DFT results

At the ωB97M-V//ωB97X-D3(BJ) level, gaseous Ru(dmpd)2 (name: bis(2,4-dimethylpentadienyl)ruthenium) (remark: not checked against measurements) shows an IE_v of 7.07 eV and an adiabatic ionization energy (AIE) of 6.43 eV.
According to optB88-vdW//rev-vdW-DF2, SiFCH3* decomposition to CH3* + SiF* on an Ni-terminated δ-Ni2Si(100) slab with axes labelled so that b < a < c (remark: the same calculation in rev-vdW-DF2 missed its lab check) has an energy barrier for the surface reaction from the adsorbed initial state of 0.61 eV.
According to scalar-relativistic LDA, the argon–strontium neutral-atom pair in isolation (lowest electronic state found, relative to the separate atoms) (remark: not checked against measurements) has an E_int at R = 1.2 Å of 66.54 eV, an E_int at R = 1.3 Å of 47.02 eV, an E_int at R = 1.4 Å of 33.26 eV, an E_int at R = 1.5 Å of 23.63 eV, an E_int at R = 1.6 Å of 16.76 eV and an E_int at R = 1.8 Å of 8.294 eV.
According to ωB97M-V//ωB97X-D3(BJ), gaseous WF4(OSiMe3) (name: tetrafluoro(trimethylsiloxo)tungsten) (remark: not checked against measurements) has an adiabatic ionization energy (AIE) of 7.46 eV.
At the r2SCAN+rVV10 level, tetragonal (P42/nmc) Hf0.5Zr0.5O2 with Nd on 12.5% of the cation sites and compensating vacancies on 3.12% of the O sites (stress-free, one quasi-random Hf14Zr14Nd4O62 cell) (remark: not checked against measurements) shows a shortest cell edge in the pseudocubic setting of 5.133 Å, a median of the three pseudocubic lattice parameters of 5.136 Å and a longest edge of the pseudocubic cell of 5.174 Å.
At the r2SCAN+rVV10 level, wurtzite Al0.83Sc0.17N with 16.7% Gd on the cation sublattice (stress-free, one quasi-random Al32Sc8Gd8N48 cell, uniform polarization reversal through the layered hexagonal structure) (remark: not checked against measurements) shows a barrier height for polarization switching of 175.1 meV per formula unit and a ΔE between final and initial polarization states, E_final − E_initial, with dopants kept on their original sites of -13.4 meV per formula unit.
At the r2SCAN meta-GGA level, an In atom (bonded to 5 O and 1 H; to 5 O without the defect; 2.04 Å from the defect) at an O vacancy holding one H (charge -1; as H on metal; the missing O was bonded to 2 In and 1 Ga; nearest metals Ga at 1.9 Å, In at 2.0 Å, In at 2.2 Å, Zn at 3.3 Å and Zn at 3.4 Å) in amorphous InGaZnO4 of low density (4.75 g/cm³) (remark: not checked against measurements; a learned potential made the glass; the structure isn't a minimum in HSE06; metals trap two of the electrons, and in HSE06 such forms are almost never as stable as charge +1; without the cell's charged background, about 0.2 eV higher per unit of positive charge; with the core hole its sign may differ) shows an initial-state chemical shift of the In 1s binding energy from its mean in the defect-free film of -0.25 eV and an initial-state In 1s core-level binding energy shift relative to the same atom in the defect-free structure of -0.27 eV.
At the r2SCAN ΔSCF on r2SCAN+rVV10 geometries level, an F atom (in F5Mo; bonded to Mo, and to Co of the surface; one of 2 alike) of the adsorbed product of the step MoF6 → MoF5* + F* on clean Co(0001) (coverage 1.19 per nm²) (remark: its lab check passed, but had no case like this; the product may have lower forms) shows a F 1s binding energy (referenced to the Fermi level, calibrated to one measured line) of 683.90 eV.
At the DD-r2SCAN level, Ga on Al's site in α-Al2O3 (R-3c) (in its lowest form at each charge) (remark: not checked against measurements) shows an E(+/0) - E_VBM of 1.09 eV, a dε(+1/0)/dP, referenced to the VBM of -12 meV/GPa and a d[E_C − ε(+1/0)]/dP of 62 meV/GPa.
According to r2SCAN meta-GGA, the coherent (111) twin boundary in TiAl (P4/mmm) (under 3% tensile strain along the plane's normal, counting the work against that constant stress) (remark: rough) has an expansion normal to the fault plane of 0.00 Å.
According to a collision-limit estimate on ωB97M(2)//PBE0-D3(BJ), the gas-phase reaction Mg(CF3)Cl → MgCl + CF3 (remark: not checked against measurements) has an upper-limit estimate of log10(k_∞ / s⁻¹) at T = 200 °C of -11.1, an upper-limit estimate of log10(k_∞ / s⁻¹) at T = 300 °C of -6.0 and an upper-limit estimate of log10(k_∞ / s⁻¹) at T = 400 °C of -2.5.
According to a collision-limit estimate on ωB97M(2)//PBE0-D3(BJ), the gas-phase reaction SiMe3(CF3) → SiMe3 + CF3 (remark: not checked against measurements) has an upper-limit estimate of log10(k_∞ / s⁻¹) at T = 200 °C of -24.3, an upper-limit estimate of log10(k_∞ / s⁻¹) at T = 300 °C of -16.7 and an upper-limit estimate of log10(k_∞ / s⁻¹) at T = 400 °C of -11.3.
According to RPBE//rev-vdW-DF2, splitting of chemisorbed Rh(CH2CHCH2) into a rhodium adatom and adsorbed CH2CHCH2 on Rh(211) (remark: this method puts whole depositions too far uphill) has a reaction energy at infinite separation of the adsorbed species of -0.23 eV.
At the RPBE//rev-vdW-DF2 level, SiH3SiH2 on Si-terminated tetragonal MoSi2(112) (remark: the same calculation in rev-vdW-DF2 missed its lab check) shows an energy of formation from SiH4(g) and H2(g) of -0.37 eV.
According to r2SCAN ΔSCF on HSE06+D3(BJ) geometries, a Hf atom (bonded to 6 O at 1.95 to 2.43 Å; 2.0 Å from the defect's centre; 2.2 Å into the amorphous HfO2 from the interface) at an O dangling bond (backed by two Hf) (charge -1; 1.2 Å into the amorphous HfO2 from the interface) in a stack of amorphous HfO2 on monolayer WS2 (remark: atoms' shifts narrowly missed their lab check; one small model of the interface; the frozen core made Hf's shifts 21% too large in test molecules) has a ΔBE(Hf 4f) vs. the interior mean of defect-free amorphous HfO2 of -0.58 eV.
At the RPBE on r2SCAN geometries level, a silicon-on-scandium substitution (Si_Sc) in Al3Sc (Pm-3m) (remark: not checked against measurements) shows an E_sol(Si), μ_Si = E_bulk(Si), μ_Sc = E_bulk(Sc) of 3.04 eV.
According to r2SCAN meta-GGA, the oxygen–oxygen complex (O_F–O_F) in cubic CaF2 (charge 0, atom: O with 1 O at 1.54 Å and 4 Ca at 2.26 to 2.66 Å, part of the defect) has an O Bader charge q (ground state) of -0.79 e.
At the r2SCAN+rVV10 on r2SCAN geometries level, an extra Ga atom in fluorosilicate glass (SiOF) with 7% F (mean over cells' lowest sites) (remark: not checked against measurements; the glass is a bond-switching model; inside a band) shows an E(3+/+) - E_VBM of -0.03 eV.
According to ωB97M-V/C-PCM//B3LYP-D4, the aqueous cleavage of the Si-N bond of Si(NHSiH3)2F-NHSiH3 (a cluster model of silicon nitride) by NH2OH (by its O) (3 further explicit waters, etchant at 1 mol/L, associative path) (remark: this method missed its lab check) has a Gibbs free energy of TS3 (Si-N bond cleavage) relative to the separated reactants at 25 °C of 44.9 kJ mol⁻¹ and a ΔG(separated reactants → product complex) at 25 °C of 1.6 kJ mol⁻¹.
According to r2SCAN+rVV10, an O atom (in O3; bonded to O, and to Si of the surface) of reacted O3 (turned into CH3O3 (with CH3 from the slab, on Si)) on α-cristobalite SiO2(101) slab with 4.9 Si-bound CH3 per nm² of surface (coverage 0.61 per nm²) (remark: other products may be lower) has a d(O–O) of 1.46 Å, an oxygen–silicon bond distance to the surface of 1.67 Å and a vertical distance above the highest heavy atom of the adsorbate-free surface of -0.6 Å.
At the PBEsol (partly with r2SCAN force constants) + T-matrix and Boltzmann transport level, an arsenic-on-aluminum substitution (As_Al) in zinc-blende AlP (charge +2, no free-carrier scattering, 1e20 defects/cm³) (remark: the same calculation in r2SCAN missed its lab check on dopants that give free carriers; the defect's scattering is probably a little low) shows a lattice thermal conductivity reduction at 300 K of 39 % and a defect-induced thermal resistivity at 300 K of 7.8 m K/kW.
According to r2SCAN molecular dynamics, the recoil ejection of Mg from the surface of pristine MgO(100) (kick along the outward normal to the Mg atom, which has 5 Mg-O bonds to the surface and lies 0.04 Å below the highest atom, 1.41 nm² cell at 0 K, one trajectory after a recoil of 12.64 eV) has a kinetic energy of Mg along the surface normal at t = 62.32 fs of 0.79 eV and a kinetic energy of Mg along the surface normal at t = 86.32 fs of 0.43 eV.
At the r2SCAN-D4/SMD//B3LYP-D4 level, the H3PO4-aided aqueous reaction of water with the SiO2 model cluster SiF3-OSi(OH)3 that breaks the Si–O bond (3 further explicit waters, etchant at 1 mol/L, an alternative to the lowest path found, associative path) (remark: this method missed its lab check; rough, as a constrained structure stands in for a saddle) shows an effective activation Gibbs energy at 25 °C (maximum rise above the lowest preceding minimum, reactants included) of 39.3 kJ mol⁻¹.
According to DFT (PBEsol), wurtzite GaN with 8.33% Y on the cation sublattice ((0001) film at 0% biaxial strain, one quasi-random Ga44Y4N48 cell, lowest unconstrained path found for polarization reversal in 48 formula units) (remark: not checked against measurements) has a barrier height for polarization switching of 95.8 meV per formula unit.